Q: What does r2SCAN+SOC give for La3Bi2Se (Immm)?
A: The density of states N(E) averaged over approximately E_F ± 0.2 eV is 0.379 states/eV per atom.

Task: estimate the HSE06 result for TiRuGe (P63/mmc) (remark: doubtful).
Answer: density of states N(E) averaged over approximately E_F ± 0.2 eV 0.473 states/eV per atom

Task: estimate the r2SCAN+D3(BJ) result for Sn3Ge4C (P3m1) (at 1.5 GPa).
Answer: density of states N(E) averaged over approximately E_F ± 0.2 eV 0.128 states/eV per atom

Q: What does r2SCAN give for trigonal KPdS6Br (No. 149) (remark: doubtful: it relaxed to a cell whose proportions differ from the given one's by over 8%)?
A: The density of states N(E) averaged over approximately E_F ± 0.2 eV is 1.042 states/eV per atom.

Q: What does PBEsol give for rock salt zirconium nitride (No. 225)?
A: The density of states N(E) averaged over approximately E_F ± 0.2 eV is 0.325 states/eV per atom and the mean magnitude of the group velocity on the Fermi surface is 10.38 10⁵ m/s.

Q: What does rMS-RPBEl give for tetragonal LaScPt2Zn (No. 119) ((001) in-plane biaxial strain of +3%)?
A: The density of states N(E) averaged over approximately E_F ± 0.2 eV is 0.731 states/eV per atom, the energy relative to the unstrained structure is 13.05 meV/atom and the average in-plane stress (σ_xx + σ_yy)/2 (tensile > 0) is 3.249 GPa.

Q: What does LDA give for rhombohedral MoCuAl4 (No. 166)?
A: The density of states N(E) averaged over approximately E_F ± 0.2 eV is 0.467 states/eV per atom.

Task: estimate the SCAN result for hexagonal RuW3CN3 (No. 187) (at the lattice parameters of NbW3CN3).
Answer: density of states N(E) averaged over approximately E_F ± 0.2 eV 0.564 states/eV per atom

Task: estimate the mBEEF result for trigonal SnMoS3Te (No. 156).
Answer: density of states N(E) averaged over approximately E_F ± 0.2 eV 0.105 states/eV per atom

Task: estimate the r2SCAN result for monoclinic titanium(III) sulfide (No. 12).
Answer: density of states N(E) averaged over approximately E_F ± 0.2 eV 0.613 states/eV per atom, arithmetic mean of the Voigt and Reuss shear moduli 61.14 GPa, E_VRH 149.1 GPa, VRH Poisson's ratio 0.220, longitudinal wave velocity of the polycrystalline aggregate 6.825 km s⁻¹ and polycrystalline transverse sound velocity 4.092 km s⁻¹

Task: estimate the PBEsol result for FeCd2Ag (P4/mmm).
Answer: density of states N(E) averaged over approximately E_F ± 0.2 eV 0.593 states/eV per atom, mean magnitude of the group velocity on the Fermi surface 4.968 10⁵ m/s, electron spin polarization in an energy window around E_F -43.44 %, arithmetic mean of the Voigt and Reuss shear moduli 31.09 GPa, E_VRH 84.93 GPa and elastic modulus C11 172.2 GPa

Task: estimate the LDA result for Zr4RuAlC2 (P-6m2).
Answer: density of states N(E) averaged over approximately E_F ± 0.2 eV 0.611 states/eV per atom

Q: What does r2SCAN give for hexagonal TaInS2 (No. 187)?
A: The density of states N(E) averaged over approximately E_F ± 0.2 eV is 0.334 states/eV per atom, the mean magnitude of the group velocity on the Fermi surface is 5.329 10⁵ m/s, the Drude ħω_p (rms average over x, y and z) is 3.753 eV, the in-plane Drude plasma frequency is 4.118 eV, the ω_p ∥ c is 2.887 eV and the product of resistivity and electron mean free path, averaged over directions is 22.04 10⁻¹⁶ Ω m².

Q: What does HSE06 give for trigonal AuAs (No. 164) (at the lattice parameters of PtAs)?
A: The density of states N(E) averaged over approximately E_F ± 0.2 eV is 0.320 states/eV per atom and the mean magnitude of the group velocity on the Fermi surface is 9.788 10⁵ m/s.

Q: What does optB88-vdW give for MnFeInGa (Pmmm) (-3% biaxial strain in the (010) plane, other dimensions held)?
A: The density of states N(E) averaged over approximately E_F ± 0.2 eV is 0.682 states/eV per atom, the mean magnitude of the group velocity on the Fermi surface is 3.676 10⁵ m/s, the electron spin polarization in an energy window around E_F is -48.96 %, the largest atomic spin magnetic moment is 2.655 Bohr magnetons, the energy relative to the unstrained structure is 26.36 meV/atom and the average in-plane stress (σ_xx + σ_yy)/2 (tensile > 0) is -10.10 GPa.

Task: estimate the BLYP result for PtSi4C4Sn (P3m1) (+1.5% biaxial strain in the (11-20) plane, other dimensions held).
Answer: density of states N(E) averaged over approximately E_F ± 0.2 eV 0.147 states/eV per atom, energy relative to the unstrained structure 6.822 meV/atom and average in-plane stress (σ_xx + σ_yy)/2 (tensile > 0) 5.213 GPa

Q: What does GAM give for cubic MgPdCuGa (No. 216) (at the lattice parameters of MgPdCuSi)?
A: The density of states N(E) averaged over approximately E_F ± 0.2 eV is 0.284 states/eV per atom and the mean magnitude of the group velocity on the Fermi surface is 11.24 10⁵ m/s.

Task: estimate the PBEsol result for tetragonal W5NbRh2 (No. 115).
Answer: density of states N(E) averaged over approximately E_F ± 0.2 eV 1.192 states/eV per atom, arithmetic mean of the Voigt and Reuss shear moduli 121.2 GPa, E_VRH 319.9 GPa, elastic modulus C11 580.9 GPa, elastic modulus C12 160.2 GPa and elastic modulus C13 159.4 GPa

Q: What does PBEsol give for tetragonal ScPtRhZn (No. 119)?
A: The density of states N(E) averaged over approximately E_F ± 0.2 eV is 0.445 states/eV per atom and the mean magnitude of the group velocity on the Fermi surface is 4.023 10⁵ m/s.

Q: What does r2SCAN give for orthorhombic PdPtGeSi (No. 26)?
A: The density of states N(E) averaged over approximately E_F ± 0.2 eV is 0.237 states/eV per atom.

Task: estimate the WC result for cubic MgZrRuRh (No. 216).
Answer: density of states N(E) averaged over approximately E_F ± 0.2 eV 0.603 states/eV per atom and mean magnitude of the group velocity on the Fermi surface 5.037 10⁵ m/s

Task: estimate the r2SCAN+SOC result for rhombohedral V2CAl (No. 166).
Answer: density of states N(E) averaged over approximately E_F ± 0.2 eV 0.868 states/eV per atom and mean magnitude of the group velocity on the Fermi surface 2.462 10⁵ m/s

Task: estimate the HSE06 result for hexagonal MoPd3 (No. 194).
Answer: density of states N(E) averaged over approximately E_F ± 0.2 eV 0.631 states/eV per atom, arithmetic mean of the Voigt and Reuss shear moduli 84.31 GPa, E_VRH 225.3 GPa, elastic modulus C11 361.6 GPa, elastic modulus C12 197.6 GPa and elastic modulus C13 137.6 GPa

Q: What does LDA give for tetragonal Mo2Ge (No. 139)?
A: The density of states N(E) averaged over approximately E_F ± 0.2 eV is 0.653 states/eV per atom and the mean magnitude of the group velocity on the Fermi surface is 4.580 10⁵ m/s.